With DFT (LDA), we obtain for zinc blende AlAs (remark: doubtful: it includes the strain energy of another functional's geometry) a ΔE relative to Pa3̄ of -125.1 meV per atom.